Computed values

Calculations on Pd₅Ag₂S in I4mm, no. 107 with MS-B86bl yield a N(E) within ~0.2 eV of EF of 0.378 states/eV per atom. Calculations on CoPd in R-3m, no. 166 (at 12 GPa) with PBEsol yield a N(E) within ~0.2 eV of EF of 1.019 states/eV per atom, an average band velocity magnitude at EF of 3.759 10⁵ m/s, a spin polarization P close to the Fermi level of -72.32 %, a highest spin magnetic moment among all atomic sites of 1.839 μ_B, an E_MCA (positive: easy axis, negative: easy plane) of 0.125 meV atom⁻¹ and a MAE per unit volume (positive for easy-axis anisotropy) of 1.655 MJ/m³. Measurements on CoPd (phase not stated) at ambient pressure find an ordered moment of 1.97 μB (for Co, neutron diffraction). With TM, we obtain for Ti₃TaRu₃Co in P4mm, no. 99 a N(E) within ~0.2 eV of EF of 0.422 states/eV per atom, a spin polarization P close to the Fermi level of 36.52 % and a highest spin magnetic moment among all atomic sites of 1.375 μ_B. Calculations on CsCl-type TaMo (on the lattice of MoW) with HSE06 yield a N(E) within ~0.2 eV of EF of 0.484 states/eV per atom and an average band velocity magnitude at EF of 9.492 10⁵ m/s. With rSCAN, we obtain for IrSi₂ in Fm-3m, no. 225 a N(E) within ~0.2 eV of EF of 0.299 states/eV per atom and an average band velocity magnitude at EF of 8.830 10⁵ m/s. Calculations on VWGe₄ in C2/m, no. 12 (-2.4% biaxial strain in the (100) plane, other dimensions held) with LDA yield a N(E) within ~0.2 eV of EF of 0.365 states/eV per atom. With PBEsol, we obtain for Fe2PtNi4 in Imm2 a N(E) within ~0.2 eV of EF of 1.026 states/eV per atom, a spin polarization P close to the Fermi level of -63.72 % and a highest spin magnetic moment among all atomic sites of 2.698 μ_B. Calculations on Ti₂Pt₆B in Fm-3m, no. 225 with GAM yield a N(E) within ~0.2 eV of EF of 1.436 states/eV per atom, a spin polarization P close to the Fermi level of 73.68 % and a highest spin magnetic moment among all atomic sites of 0.840 μ_B. Calculations on BaScGeF in P4/nmm, no. 129 (on the lattice of BaAlGeF) with WC yield a N(E) within ~0.2 eV of EF of 0.489 states/eV per atom. With AM05, we obtain for CoPtNi₃Al₃ in Amm2, no. 38 (+1.5% biaxial strain in the (010) plane) a N(E) within ~0.2 eV of EF of 0.643 states/eV per atom. Calculations on TiIrCu4 in F-43m (+2.4% biaxial strain in the (001) plane, other dimensions held) with PBEsol yield a N(E) within ~0.2 eV of EF of 0.825 states/eV per atom, a ΔE vs. the undeformed cell of 19.36 meV atom⁻¹ and an average in-plane stress (tensile positive) of 9.843 GPa. With r2SCAN+rVV10, we obtain for V3Mn2Al in P4/mmm a N(E) within ~0.2 eV of EF of 0.802 states/eV per atom. Calculations on CeAu6Si2 in P4/mmm with PBEsol (remark: doubtful) yield a N(E) within ~0.2 eV of EF of 1.105 states/eV per atom. Calculations on Co₈PtIr in P3m1, no. 156 with mTASK yield a N(E) within ~0.2 eV of EF of 0.684 states/eV per atom, a spin polarization P close to the Fermi level of -56.04 % and a highest spin magnetic moment among all atomic sites of 2.043 μ_B. Calculations on BaIrPb in P4/nmm, no. 129 (at 6 GPa) with r2SCAN yield a N(E) within ~0.2 eV of EF of 0.683 states/eV per atom. Calculations on UCo₄Sn in F-43m, no. 216 (+1.5% uniaxial strain along [111], other dimensions held) with PBEsol yield a N(E) within ~0.2 eV of EF of 1.281 states/eV per atom, a ΔE vs. the undeformed cell of 2.879 meV atom⁻¹ and a longitudinal stress in uniaxial tension (+) or compression (−) of 4.394 GPa.